Calculated properties

| Crystal | Space group | Theory | Atomic volume [Å³ per atom] |
|---|---|---|---|
| C₅Bi₄ | R3c | rVV10 | 19.3 |